DFT results

Hg3BeTe4 (space group I-42m), temperature: 600, bands: hse06, carriers: holes, doping: 19 / derived from AMSET without the carriers' screening of phonons (r²SCAN's bands fitted to HSE06's, with spin-orbit coupling), and from the phonons' Boltzmann equation (r²SCAN+rVV10) / peak p-type ZT at 600 K with the lattice thermal conductivity scaled from 300 K: 1.07
Ga2GeTe (space group I-42d) / DFT-HSE06 / calculated E_g (direct): 1.13 eV
SnIn5Sb3Te (space group P1, triclinic) / DFT-r2SCAN / heat of formation: -0.24 eV/atom
CdBeSe2 (space group I-42d), temperature: 300 / derived from AMSET without the carriers' screening of phonons (r²SCAN's bands fitted to HSE06's, with spin-orbit coupling), and from the phonons' Boltzmann equation (r²SCAN+rVV10) / maximum p-type thermoelectric figure of merit at 300 K (calculated κ_L): 0.0214
Ba4Sb2O (space group I4mm) / Boltzmann equation in r²SCAN+rVV10 / relative coherence contribution to the lattice thermal conductivity at 300 K (dispersion-corrected r2SCAN): 8.30 % / lattice thermal conductivity anisotropy ratio κ_max/κ_min at 300 K (BTE, r2SCAN): 1.38 / lattice contribution to the thermal conductivity along the least conducting axis at 300 K, calculated by solving the BTE with the r²SCAN functional: 1.04 W/m·K / mean relative phonon linewidth at 300 K (dispersion-corrected r2SCAN): 3.7 % / orientation-averaged phonon thermal conductivity at 300 K from r²SCAN Boltzmann transport calculations: 1.30 W/m·K
Cs2Se (space group Pnma) / a photodiode's simulation (drift-diffusion, with HSE06's gap and AMSET on r²SCAN's bands) / efficiency-bandwidth product: 0.00 GHz / QE at 670 nm: 0.00 %
CsCl-type BiTb, (110) slab / r²SCAN+rVV10 / work function φ: 3.91 eV
ZnNi6Sb (space group Fm-3m, cubic) / DFT-r2SCAN / shear modulus G: 85 GPa / Young's modulus: 222 GPa
GaInAg2Te2Se2 (space group C2, monoclinic) / r²SCAN+rVV10 / cell volume per atom: 28.8 A^3/atom
FeSbSe (space group P2_1/c, monoclinic) / rev-vdW-DF2 / cell volume per atom: 18.1 A^3/atom
CdSrS2 (space group Pnma, orthorhombic) / DFT-r2SCAN / heat of formation: -1.59 eV/atom
ZnBa3O4 (space group Pnma, orthorhombic), (101) slab / r²SCAN+rVV10 / specific surface energy: 0.84 J/m^2